Calculated properties

MgS (P63/mmc) | r2SCAN+U, scaled to measurement | energy of Mn²⁺'s emission from r2SCAN+U 1.81 eV
Sn$_5$Ga$_4$Hf$_{12}$B$_{12}$(0001) (P321, No. 150) | r2SCAN meta-GGA | adsorption energy of whole H2O in r2SCAN -0.65 eV
PtFe$_3$N (Pm$\bar{3}$m, No. 221) | r2SCAN meta-GGA | net moment 1.75 μB per atom [expt.: saturation moment per atom 1.55 μB]
Ca3TeSeS (Imm2) | r2SCAN+rVV10 | shear modulus 35 GPa | Young's modulus 85 GPa
RuNi$_4$Pr(201) (Cmmm, No. 65) | r2SCAN meta-GGA | work function 3.84 eV
B2 ZnRh | r2SCAN meta-GGA | bulk modulus 196 GPa
Ga$_2$Ag$_2$SeS$_3$(001) (C2, No. 5) | r2SCAN+rVV10 (remark: from the mean of two faces 0.4 eV apart) | semilocal electron affinity 4.47 eV | semilocal ionisation energy 5.86 eV
CoLa (Cmcm, No. 63) | r2SCAN meta-GGA | volume 25.2 Å³ per atom
V$_3$GaO$_9$ (C2/c, No. 15), H$_{i}$ center | the study of a defect in HSE06 (with r2SCAN's lattice and size correction) | defect's deepest level by HSE06, from the nearer band edge 1.35 eV | interstitial hydrogen's donor level below the conduction-band bottom, by HSE06 1.35 eV | formation energy of interstitial H⁺ at the valence-band top, from H2 gas, by HSE06 -2.76 eV
monoclinic TaLaO$_4$ | HSE06 hybrid DFT | calculated least direct gap 5.17 eV
GaFe$_3$Mn(10$\bar{3}$) (P2$_1$/m, No. 11) | r2SCAN meta-GGA | surface energy 1.90 J/m²
Re$_3$HfN$_6$ (P6$_3$/mcm, No. 193) | r2SCAN meta-GGA | bulk modulus 246 GPa
ikunolite (Bi$_4$S$_3$) (R$\bar{3}$m, No. 166) | r2SCAN+D4 | shear modulus 15 GPa | Young's modulus 38 GPa
Sc10C3O8 (R-3m) | r2SCAN meta-GGA | elongation of the equilibrium shape 1 | sphericity of the equilibrium shape 0.60 | formation energy of a 5 nm particle -2.610 eV per atom
Al$_8$La$_5$Sr$_3$O$_{24}$ (Pm$\bar{3}$m, No. 221) | r2SCAN meta-GGA | volume 10.9 Å³ per atom
Cs2NiAs2 (Cmcm), (010) surface, slab: large | the study of adsorption in HSE06 (starting from r2SCAN's structures) | adsorption energy of CO by HSE06 -0.28 eV
Mo3B (Cmcm) | r2SCAN meta-GGA | density 9.43 g/cm³ | energy above competing phases 79 meV/atom | cohesive energy 5.95 eV/atom | states at Fermi level 0.63 per eV per atom
Al$_3$IrRe (P3m1, No. 156) | r2SCAN meta-GGA | volume 15.9 Å³ per atom
PtY$_6$Te$_5$ (P$\bar{3}$m1, No. 164) | r2SCAN+D4 | density 6.65 g/cm³ | energy above competing phases 77 meV/atom | states at Fermi level 0.57 per eV per atom
Ru8In24H (Immm), no spin | r2SCAN meta-GGA | volume 21.8 Å³ per atom
Sr2AgReO6 (P21/c) | r2SCAN meta-GGA | density 6.71 g/cm³ | energy above competing phases 24 meV/atom | cohesive energy 5.32 eV/atom
Al$_4$Cd$_5$S$_{11}$ (C2, No. 5) | r2SCAN+rVV10 | energy above competing phases 20 meV/atom
ZnTe (F-43m) | DD-r2SCANH with spin-orbit coupling | excess of the least direct gap over the band gap by DD-r2SCANH 0.00 eV
GaPd$_2$Mg(211) (Fm$\bar{3}$m, No. 225), slab: large | RPBE | adsorption energy of CH3 by RPBE 0.71 eV